First-principles data

Task: estimate the DFT-PBEsol result for AgSO₃ in P2₁/m.
Answer: elastic Debye temperature 264.0 K

Q: What does DFT-r2SCAN give for Sn₂ScNaO₆ in P4/mmm?
A: The formation energy is -2.04 eV per atom.

Task: estimate the rev-vdW-DF2 result for ordered Hf₀.₅Ti₁.₅Pb in P-3m1 (at the lattice parameters of HfTi₃Sn₂) (remark: doubtful: the average over energy may be far from the value at the Fermi level itself, and can even change the other way).
Answer: density of states within about 0.4 eV of the Fermi level 0.959 states/eV per atom

Task: estimate the mBEEF result for Cu₆AgNi in P2/m (under an applied pressure of 7.5 GPa).
Answer: calculated band gap 0.00 eV